Task: estimate the HSE06+D3 result for C8H4P2 in P21/c.
Answer: mean first-shell distance at the P site 1.540 Å

Task: estimate the r2SCAN meta-GGA result for Ti3Ni3PtP4 in Cm.
Answer: mean first-shell distance at the P site 2.543 Å

Task: estimate the r2SCAN meta-GGA result for Ga4P3F3 in Cm.
Answer: mean first-shell distance at the P site 2.357 Å

Task: estimate the HSE06 hybrid DFT result for Sr2P2O2Se3 in C2/m.
Answer: mean first-shell distance at the P site 1.567 Å

Q: What does DFT (PBEsol) give for BaCaMn4P4 in Pm (remark: doubtful)?
A: The mean first-shell distance at the P site is 2.348 Å.

Q: What does r²SCAN+D3(BJ) give for C7H3F2P in P2_1/m?
A: The mean first-shell distance at the P site is 1.547 Å.

Task: estimate the r2SCAN meta-GGA result for BaWP3 in C2/m.
Answer: mean first-shell distance at the P site 2.350 Å

Q: What does r²SCAN+D3(BJ) give for SbP3Se6 in P21/m?
A: The mean first-shell distance at the P site is 2.607 Å.